{"formula": "C-type praseodymium(III) oxide", "xc": "HSE06", "high-frequency dielectric constant ε∞": 3.74, "refractive index (RI)": 1.93, "double refraction": 0.000, "reflectivity below the band gap": 0.101, "high-frequency polarizability α∞ [Å³ per formula unit]": 10.2}
{"formula": "Na2H4Te2O7", "sg": "P-1", "xc": "HSE06", "high-frequency dielectric constant ε∞": 2.84, "refractive index (RI)": 1.69, "double refraction": 0.275, "reflectivity below the band gap": 0.065, "high-frequency polarizability α∞ [Å³ per formula unit]": 17.7}
{"formula": "AgLaSrTe2Se", "sg": "Cmcm", "xc": "r²SCAN and r²SCAN+rVV10", "high-frequency dielectric constant ε∞": 7.58, "ionic dielectric constant": 7.81, "refractive index (RI)": 2.75, "double refraction": 0.057, "reflectivity below the band gap": 0.218, "high-frequency polarizability α∞ [Å³ per formula unit]": 29.9}
{"formula": "Rb2O2H2SeCl4", "sg": "Cmc21", "xc": "HSE06", "high-frequency dielectric constant ε∞": 2.95, "refractive index (RI)": 1.72, "double refraction": 0.221, "reflectivity below the band gap": 0.070, "high-frequency polarizability α∞ [Å³ per formula unit]": 22.6}